Computed values

Crystal & Space group & Case & expt. & Theory & Remark & Calculated E$_{g}$ [eV] \\
\hline
VBiO5 & C2/c & - & - & HSE06 hybrid DFT & - & 2.34 \\
monoclinic GaSbSeTe$_{2}$ & No. 12 & - & - & HSE06+D3(BJ) & doubtful: it relaxed to a cell whose proportions differ from the given one's by over 8% & 0.22 \\
monoclinic KNa$_{2}$PO$_{3}$S & No. 8 & -1.5% biaxial strain parallel to (001) & - & DD-RSH-CAM & - & 7.57 \\
tetragonal KVF$_{2}$Cl$_{2}$ & No. 123 & - & - & HSE03 & doubtful & 2.05 \\
La2PBr2 & C2/m & - & - & HSE06+D3(BJ) & - & 0.00 \\
wurtzite CdS & P63mc & +1% uniaxial strain along [0001] & unstrained CdS (greenockite, P63mc): band gap = 2.4 eV & B3PW91 & - & 2.48 \\
hexagonal Rb$_{2}$NaP & No. 194 & +1.5% biaxial strain parallel to (0001) & - & HSE06 hybrid DFT & - & 0.80 \\
tetragonal Mg$_{2}$PbSiSb$_{4}$ & No. 82 & biaxially strained by +1.6% in the (001) plane, cell otherwise fixed & - & HSE12 & - & 0.85 \\
orthorhombic In$_{3}$BP$_{4}$ & No. 38 & - & - & HISS & - & 0.99 \\
monoclinic In$_{5}$GaAs$_{2}$P$_{2}$Sb$_{2}$ & No. 5 & - & - & HSE06 hybrid DFT & - & 0.47 \\
tetragonal MgZn$_{2}$S$_{3}$ & No. 119 & +2.25% [001]/[110] shear strain & - & HSE06 hybrid DFT & - & 3.62 \\
hexagonal sodium peroxide & No. 189 & - & - & HSE06 hybrid DFT & - & 3.96 \\